DFT results

Task: estimate the DFT-LDA result for 4L-MoS2 (AbA CaC AcA CbC) (sites lettered from the bottom, anions in capitals) (remark: not checked against measurements; the LDA lacks long-range dispersion).
Answer: interlayer binding energy Eb per interface 12.71 meV/Å^2

Q: What does DFT-LDA give for a 5-layer stack of WS2 in AbA BcB CbC BcB CbC stacking (sites lettered from the bottom, anions in capitals) (remark: not checked against measurements; the LDA lacks long-range dispersion)?
A: The interlayer binding energy Eb per interface is 12.53 meV/Å^2.

Q: What does r2SCAN+rVV10 give for a 5-layer stack of WSe2 in AbA CaC BcB AbA BaB stacking (sites lettered from the bottom, anions in capitals) (remark: not checked against measurements)?
A: The interlayer binding energy Eb per interface is 22.05 meV/Å^2, the out-of-plane potential difference (top minus bottom, in vacuum) is 145.3 mV and the out-of-plane 2D polarisation (positive upwards) is 1.287 pC/m.